First-principles data

Within HSE06, Ca2MoO5 [C2] is found to have a theoretical band gap of 4.55 eV.
Ga2PTe [P-3m1] was studied in r²SCAN, where its magnetic moment per atom equals 0.00 μB/atom.
BaBi3IO4Se(010) surface [Pmn21] was studied in r²SCAN, where its ionization potential (IP) equals 6.09 eV.
Within r²SCAN, the (21-30) surface of MgAu2O3 [P6322] is found to have a surface energy γ of 0.94 J/m2.
KPrCdS3 [R3m] was studied in r²SCAN (remark: 4f moments left out), where its magnetic moment per atom equals 0.00 μB/atom.
Within r²SCAN, B4PrRe4(110) surface [P42/n] is found to have a vacuum work function of 3.02 eV.
Hg2WO4 (mercury(I) tungstate) [P21/c] was studied in HSE06, where its magnetic moment per atom equals 0.00 μB/atom.
Si3Tc4V(100) surface [I4/mcm] was studied in r²SCAN, where its vacuum work function equals 4.56 eV.
The (110) surface of Ti3Mo5Rh2 [P4/mmm] was studied in r²SCAN, where its surface energy γ equals 2.51 J/m2.
GaMn2Os [F-43m] was studied in OFR2, where its highest magnetic moment on any atom equals 2.90 μ_B, its μ_0M_s equals 0.23 T, its Fermi-level spin polarization magnitude equals 96 % and its energy gain of the FM state over the most stable alternative spin configuration equals -92 meV per magnetic atom.
CaRe4Si2 [Pnnm] was studied in r²SCAN, where its E_f equals -0.36 eV atom⁻¹.
Within r2SCAN+U+rVV10, NiGeO3 [R-3] (temperature: 300) is found to have a Γ_4ph/Γ_total of heat-carrying phonons at 300 K (r2SCAN+U, BTE) of 2.7 % and a phonon mean free path at 50% cumulative lattice thermal conductivity at 300 K (BTE, r2SCAN+U) of 80.4 nm.